| formula | space group | case | theory | remark | result |
|---|---|---|---|---|---|
| amorphous oxide with a metal composition of In:Ga:Zn = 1:4:1 | - | Ga atom (with a share of the trapped electrons; neighbours O at 1.88, 1.92 and 2.06 Å; nearest metal Ga at 2.47 Å; 1.7 Å from the defect) at an O vacancy holding one H (charge -1; as H on metal; the missing O was bonded to 2 Ga and 1 Zn; nearest metals Ga at 1.3 Å, Ga at 1.7 Å, Zn at 2.1 Å, Ga at 3.0 Å and Ga at 3.5 Å) | LAK ΔSCF on r²SCAN geometries | not checked against measurements; a learned potential made the glass; metals trap two of the electrons, and in HSE06 such forms are almost never as stable as charge +1; without the cell's charged background, about 0.2 eV higher per unit of positive charge | ΔBE(Ga 2p) relative to the Ga mean in the defect-free film -0.60 eV |
| CoAl | Pm-3m | interstitial Ar (Ar_i) diffusion, p(Ar) = 1 bar, dilute-solution approximation, compound formation neglected | PBEsol + harmonic transition-state theory on rescaled r²SCAN geometries and vibrations | not checked against measurements; run without spin, though r2SCAN would give the crystal moments; the small cell strains the interstitial, raising its energy; the small cell strains the saddle, raising its energy | log₁₀ of the permeability Φ (atoms m⁻¹ s⁻¹) at 100 °C -160.5; log₁₀ of the permeability Φ (atoms m⁻¹ s⁻¹) at 400 °C -82.1; log₁₀ of the permeability Φ (atoms m⁻¹ s⁻¹) at 800 °C -45.8 |
| monoclinic (P21/c) Hf0.75Zr0.25O2 with Si on 6.25% of the cation sites | - | stress-free, one quasi-random Hf23Zr7Si2O64 cell | r2SCAN | not checked against measurements | min(apc, bpc, cpc) 5.114 Å; intermediate axis length of the pseudocubic unit cell 5.128 Å; longest edge of the pseudocubic cell 5.353 Å |
| shorted capacitor of tetragonal (P42/nmc) HfO2 (100) between RuAl(110) electrodes | - | 8 cation planes thick, clamped to the polar phase's lattice, pseudocubic indices, fourfold axis in the plane along the polar phase's long axis, CsCl-type RuAl strained to fit the film, abrupt single-domain model, at the wider of its two interfaces | r²SCAN+rVV10 | not checked against measurements; the film's middle turned polar; the film reconstructed here | Hf(film)–Ru(electrode) contacts per unit interface area 11.5 per nm²; shortest contact distance between film Hf and electrode Ru atoms 2.66 Å; average Hf(film)–Ru(electrode) bond length 2.99 Å; Hf(film)–Al(electrode) contacts per unit interface area 12.7 per nm²; shortest contact distance between film Hf and electrode Al atoms 3.01 Å; average Hf(film)–Al(electrode) bond length 3.17 Å |